According to HISS, the nitrogen vacancy with an added fluorine atom near the interface of Si$_3$N$_4$ deposited on the polar faces of GaN (interface 1 (Si$_3$N$_4$ on Ga-polar GaN(0001)), 3.9 Å into the GaN) (remark: one site in one model; not checked against measurements) has a passivation reaction energy (negative if exothermic) exchanging atoms with F2 molecules (Fermi level at mid-gap of GaN) of -4.64 eV and a passivation reaction energy (negative if exothermic) from HF, releasing 1/2 H2 (Fermi level at mid-gap of GaN) of -1.60 eV.
At the HISS level, V_O defect in amorphous Sn-Zn oxide, Sn/Zn = 1/2 (averaged over sites) (remark: a learned potential made the glass; not checked against measurements) shows a lowest single-hop barrier (charge +2, the vacancy moves) of 0.59 eV.
At the r2SCAN level, Mo2C (space group Pbcn) (ζ-Fe2N-type structure, axes a < c < b, in tension along [100], other stresses relaxed) shows a volume change (at 13.8% tensile strain) of 4.8 %, a volume change (at 15% tensile strain) of 5.5 %, a volume change (at 15.3% tensile strain) of 6.0 %, a volume change (at 15.6% tensile strain) of 6.3 %, a volume change (at 16.2% tensile strain) of 6.5 % and a volume change (at 17.5% tensile strain) of 7.0 %.
At the r²SCAN on r²SCAN+rVV10 geometries level, a free-standing HfO$_2$ slab (parent phase: tetragonal P42/nmc, orientation: (112), cation layers: 8) (reference cell for hkl: 3.6 × 3.6 × 5.2 Å, adsorbate loading per face: 2 H$_2$O per 36 Å²) (remark: not checked against measurements; it may have no barrier to the lower form; sensitive to the arrangement of H; only metastable) shows a magnitude of the difference between its faces' vacuum levels of 0.02 eV.
According to PBEsol on HSE06 geometries, the iron-scandium pair (Fe$_{Ga}$–Sc$_{Ga}$) in wurtzite GaN (charge +1, spin 2, about C1 symmetry, nucleus: Sc with 4 N at 2.04 to 2.13 Å, part of the defect, 3.2 Å from the atom with the most spin) (remark: transition-metal guests' couplings missed their lab check) has an isotropic ⁴⁵Sc hyperfine coupling a of 5.59 MHz and an axial ⁴⁵Sc hyperfine coupling b (A∥ = a + 2b) of 0.73 MHz.
At the DD-PBE0 on HSE06 geometries level, the tellurium-vacancy pair (Te$_{P}$–v$_{P}$) in zinc blende GaP (charge +1, spin 1/2, about C1 symmetry, nucleus: P with 4 Ga at 2.33 to 2.37 Å, 2.37 Å from the atom with the most spin) (remark: this charge is never the stable one; the isotropic part lacks core polarization) shows an isotropic ³¹P hyperfine coupling a of 100 MHz and an axial ³¹P hyperfine coupling b (A∥ = a + 2b) of 18.2 MHz.
According to LC-ωPBE-D3(BJ)/SMD//B3LYP-D4, the aqueous cleavage of the Si-O bond of Si(OH)2-O in the ring Si(OH)2O(SiH2O)4 (a cluster model of SiO2) by H2F3⁻ (3 further explicit waters, etchant at 1 mol/L, associative path) (remark: this method missed its lab check) has a Gibbs energy barrier at 25 °C (largest rise from the reactants or any minimum reached first) of 46.0 kJ/mol and a log10 of the Eyring rate per bond in s⁻¹ (25 °C, 1 mol/L of etchant) of 4.7.
At the r²SCAN+rVV10 level, Hf$_{0.5}$Zr$_{0.5}$O$_2$ (orthorhombic, Pca21, polar) with 1.56% of the anions replaced by N and 1.56% by F (0 GPa, one Hf$_{16}$Zr$_{16}$O$_{62}$NF quasirandom supercell, spatially uniform +P to −P switching, tetragonal pathway) shows a mean travel of the anions relative to the cations of 0.568 Å and an effective charge of an anion over its travel of -1.92 e.